Formula	Symmetry	Method	Remark	Top optical phonon [cm⁻¹]
Ti4GeSi	P4/mcc	PBEsol	without LO-TO splitting	427